Calculated properties

At the transition-state theory on ωB97M-V//r2SCAN+rVV10 level, the reaction O-H* + MoO2Cl2 → O-MoO2Cl* + HCl at a full inhibitor layer of trimethoxy(phenyl)silane (bound by SiPh(OMe)3 + H* → SiC8H11O2* + CH4O; 2.1 per nm²) on a-SiO2 with a surface OH coverage of 4.1 per nm² (1.45 nm² surface unit cell, gas-phase pressure of 10 Pa) (remark: not checked against measurements; one patch of a glass that a learned potential made; the slab has a lower form; with estimated vibrations) shows a log10 of the net rate per site in s⁻¹ at 250 °C, for this reaction in the absence of competing ones of 1.6, a log10 of the net rate per site in s⁻¹ at 400 °C, for this reaction in the absence of competing ones of 1.0 and a log10 of the net rate per site in s⁻¹ at 550 °C, for this reaction in the absence of competing ones of 0.7.